Task: estimate the HSE06 result for Ca2GaF7 [Pnma].
Answer: calculated electronic band gap 8.87 eV

Q: What does HSE06 give for CsTlGa2Cl8 [R-3]?
A: The calculated electronic band gap is 5.39 eV.

Q: What does HSE06 give for CaCrTi(PO4)3 [R3c]?
A: The calculated electronic band gap is 3.90 eV.

Q: What does r2SCAN give for Pd3CdH [Pm-3m]?
A: The calculated electronic band gap is 0.00 eV.

Q: What does GW (G₀W₀@r²SCAN) give for Sr2LaSbO6 [P21/c]?
A: The calculated electronic band gap is 6.18 eV.

Task: estimate the HSE06 result for Na4V2O7 [C2/m].
Answer: calculated electronic band gap 4.91 eV

Task: estimate the HSE06 result for C13H13F3N2O2 [P-1].
Answer: calculated electronic band gap 4.09 eV

Task: estimate the HSE06 result for C8H24Cl2N4 [P21/c].
Answer: calculated electronic band gap 6.77 eV